DFT results

GGA-PBEsol predicts that niobium-site cadmium (Cd_Nb) in A15 Nb₃Te (on 1 of 24 sublattice sites) has a density of states within about 0.4 eV of the Fermi level of 0.600 states/eV per atom.